First-principles data

Within LDA, wurtzite AlP (P63mc) is found to have a calculated E_gap of 1.80 eV. Experimentally, AlP (F-43m) has a band gap of 2.45 eV (300 K). A two-dimensional structure of HfSSe (P2/m) (1 layer) was studied in PBEsol, where its calculated min. direct gap equals 0.599 eV. Within PBEsol, a nitrogen-on-carbon substitution (site 4 of 5) in TiSi4C5 (R3m) (20% N) (remark: doubtful) is found to have a total spin magnetic moment of the cell of 0.260 Bohr magnetons and a maximum local spin moment of 0.126 Bohr magnetons. The (110) surface of ScGa (Pm-3m) (9.5 Å film) was studied in PBE, where its work function equals 3.73 eV. RuCoNiAl3 (P3m1) was studied in MACE-MPA-0 (machine-learned potential), where its second-order elastic constant C44 equals 74.27 GPa and its Poisson's ratio (Voigt–Reuss–Hill average) equals 0.297. Within PBEsol, a chlorine-on-oxygen substitution in MnP2O6 (P-31m) (1 in 18) is found to have a total spin magnetic moment of the cell of 14 Bohr magnetons and a maximum local spin moment of 4.489 Bohr magnetons. Within PBEsol, the (10-10) facet of wurtzite CuCl (P63mc) (13.3 Å film) is found to have a calculated min. direct gap of 1.087 eV. In the lab, bulk CuCl (zincblende, F-43m) shows a band gap of 3.42 eV (4 K, exciton absorption series). Within LDA, the (101) facet of LaMn2Si2 (I4/mmm) (3.7 Å film) is found to have a work function of 4.83 eV. A two-dimensional structure of SbGaSe2Te (C2/m) (1 layer) was studied in r2SCAN+rVV10, where its work function equals 5.42 eV. Within PBEsol+D3, a two-dimensional structure of SiH (P-3m1) (2 layers) is found to have an electron affinity (EA) of 3.00 eV. The (100) surface of CoNiSi4 (Pmmn) (7.5 Å film) was studied in r²SCAN, where its work function equals 5.10 eV. Within r²SCAN, Li4SeS3 (P3m1) is found to have an orientationally averaged effective hole mass (harmonic average) of 1.049 m_e and an E_mix (ref. LiS and LiSe, both P63/mmc) of 9.381 meV/atom. The (11-20) surface of BiSb (R3m) (8.9 Å film) was studied in WC, where its electron affinity (EA) equals 4.24 eV. A gallium-on-germanium substitution in Ru2GeSi (P4/mmm) (1 in 8) was studied in PBEsol, where its ΔE_sub equals -0.44 eV. Within PBE+D3, the (001) facet of AgP2 (P21/c) (7.2 Å film) (remark: doubtful: it includes the strain energy of another functional's geometry) is found to have a surface formation energy of 1.22 J m-2. A two-dimensional structure of ZnSnBr6 (R3) (2 layers) was studied in PBE+D3(BJ), where its cleavage energy equals 0.21 J m-2.